DFT results

[r²SCAN+rVV10] Tl2B2Se7 in C2/c: electron effective mass along an axis tilted 3 degrees from [101] = 0.31 mₑ, electron effective mass along an axis tilted 13 degrees from [10−1] = 4.2 mₑ, electron effective mass me* along the b direction = 7.4 mₑ
[r2SCAN] NaLi2CuF6 in R3: effective mass of electrons in the (001) plane = 21 mₑ, electron m* (∥ c) = 25 mₑ
[r²SCAN+rVV10] MgHg2Te3 in Cmc21: electron m* (∥ c) = 0.082 mₑ, electron effective mass me* along the b direction = 0.089 mₑ, electron effective mass me* along the a direction = 0.091 mₑ
[r²SCAN+rVV10] C3H2N6O2 in P212121: electron effective mass me* along the a direction = 6.5 mₑ, electron m* (∥ c) = 28 mₑ